DFT results

1. reaction cyclo[C(CH(CH)(CH2))CCHC(CH3)(O)CCH]* → CH3C(O)CCHC(CCH)CH(CH)CH2* on Ru(10-15): rev-vdW-DF2 C–C distance at the transition state (breaking bond) 2.20 angstrom, imaginary frequency of the transition state (magnitude, rigid slab) 548 cm-1, transition-state net Bader charge of the adsorbate -1.68 e, ΔZPE‡ (forward) -0.09 eV
2. the reaction CCHCHCHC* → CHCHCHC* + C* on Rh(111) precovered with 6.0 O per nm², 1.01 nm² cell: rev-vdW-DF2 C–C distance at the transition state (breaking bond) 2.46 angstrom, imaginary frequency of the transition state (magnitude, rigid slab) 89 cm-1, transition-state net Bader charge of the adsorbate -0.58 e, ΔZPE‡ (forward) -0.06 eV
3. elementary step CCCHCHCCC* + * → CCHCHCC* + C2* on Mo(110): rev-vdW-DF2 (remark: the saddle has no imaginary mode on a rigid slab) C–C distance at the transition state (breaking bond) 2.22 angstrom, transition-state net Bader charge of the adsorbate -3.19 e, ΔZPE‡ (forward) -0.05 eV